DFT results

compound  case  functional  remark  result
hydroxylated (0001) surface of α-Al<sub>2</sub>O<sub>3</sub> at a bridging OH coverage of 15.3 nm⁻²  gain peak (mostly the O-H stretch of OH bonded to two Al) in the infrared difference spectrum (after less before, reacting groups only, field normal to the surface, 20 cm-1 line width) of the step O-H* + SiH3(NSi2H6) → O-SiH3* + disilazane, 1.4 nm² cell  r2SCAN+rVV10  such values missed their lab check in r2SCAN+rVV10; the product may have lower forms  band position (harmonic approximation) 3776 cm⁻¹
α-cristobalite SiO<sub>2</sub>(101) with a single-silanol density of 4.9 nm⁻²  band of the O-H stretch of weakly hydrogen-bonded OH bonded to Si (2 modes per cell) at the reacting site before the step O-H* + HfCl4 → O-HfCl3* + HCl, 1.6 nm² cell  rev-vdW-DF2  such values missed their lab check in r2SCAN+rVV10  intensity-weighted mean harmonic frequency 3539 cm⁻¹